According to TASK on r²SCAN+rVV10 geometries, 2H-MoSe$_{2}$ (space group P63/mmc) doped with 2.0×10²¹ cm⁻³ fluorine occupying 6.25% of the selenium sites (bulk layered material, dopants in the neutral charge state, periodically repeated, pristine-host r2SCAN+rVV10 cell, Cs (m) point symmetry at the dopant site, without SOC) (remark: not checked against measurements; another form is close in energy, and other methods may prefer it) has a projection of the CBM state onto F of 1.7 % and a difference in conduction band edge energy between spin channels (minority minus majority) of -0.036 eV.